DFT results

Hg2SbF7 (P2/m) by r2SCAN+D4 -> magnetic moment per atom 0.00 μB/atom
NH4ICl2 (P-421m) by r2SCAN+D4 -> magnetic moment per atom 0.00 μB/atom
HfHgBi (P4/nmm) by DFT-r2SCAN -> magnetic moment per atom 0.00 μB/atom
niobium oxynitride (Pca21) by optB86b-vdW -> magnetic moment per atom 0.00 μB/atom
LiMgRh3Cd (P-6) by DFT-PBE -> magnetic moment per atom 0.00 μB/atom
Mg2ZnBN3 (P63/mmc) by DFT-r2SCAN -> magnetic moment per atom 0.00 μB/atom
Mg3Ge (Fm-3m) by DFT-PBEsol -> magnetic moment per atom 0.00 μB/atom
(HF)3(NF3) (R3) by rev-vdW-DF2 -> magnetic moment per atom 0.00 μB/atom
Ga4GeS4 (Pa-3) by r2SCAN+rVV10 -> magnetic moment per atom 0.00 μB/atom
Na2FeGaTe4 (I-42m) by r2SCAN+rVV10 -> magnetic moment per atom 0.00 μB/atom
LiLaBe4C4 (P4/mmm) by DFT-r2SCAN -> magnetic moment per atom 0.00 μB/atom
PbBiO2Cl (I4mm) by DFT-r2SCAN -> magnetic moment per atom 0.00 μB/atom
sodium hexafluoroaluminate (C2/m) by r2SCAN+rVV10 -> magnetic moment per atom 0.00 μB/atom
CsSbSe4 (C2/c) by r2SCAN+rVV10 -> magnetic moment per atom 0.00 μB/atom
Ga4Al2O9 (C2/m) by DFT-r2SCAN -> magnetic moment per atom 0.00 μB/atom
Bi4Po3 (R-3m) by optB86b-vdW -> magnetic moment per atom 0.00 μB/atom
Ba2VN3 (P-1) by r2SCAN+rVV10 -> magnetic moment per atom 0.00 μB/atom
ordered ZnTe0.5Se0.5 (I-42d) by r2SCAN+rVV10 -> magnetic moment per atom 0.00 μB/atom
LaInI4 (Amm2) by r2SCAN+rVV10 -> magnetic moment per atom 0.00 μB/atom
Ca2C2AsN3 (C2) by optB86b-vdW -> magnetic moment per atom 0.00 μB/atom
SrAlSiH (P3m1) by r2SCAN+rVV10 -> magnetic moment per atom 0.00 μB/atom
molybdenum trioxide (P21) by HSE06+D3 -> magnetic moment per atom 0.00 μB/atom
ordered Na0.5Li0.5HgBi (P-3m1) by DFT-r2SCAN -> magnetic moment per atom 0.00 μB/atom
Pr3TiSb5 (P63/mcm) by r2SCAN+rVV10 (remark: 4f moments left out) -> magnetic moment per atom 0.00 μB/atom
Li2IrPt (P-6m2) by r2SCAN+rVV10 -> magnetic moment per atom 0.00 μB/atom
Cs3K2ThP3 (P-1) by r2SCAN+rVV10 -> magnetic moment per atom 0.00 μB/atom
KNa2Mg2H7 (I4/mmm) by rev-vdW-DF2 -> magnetic moment per atom 0.00 μB/atom
Ga2GeTe (Pmc21) by r2SCAN+rVV10 -> magnetic moment per atom 0.00 μB/atom
La3GeI5 (P21/m) by HSE06+D3 -> magnetic moment per atom 0.00 μB/atom
LaAlSn (Cmcm) by DFT-r2SCAN -> magnetic moment per atom 0.00 μB/atom
Y3Os8B6 (Fmmm) by r2SCAN+rVV10 -> magnetic moment per atom 0.00 μB/atom
RbVTeO6 (C2) by DFT-r2SCAN -> magnetic moment per atom 0.00 μB/atom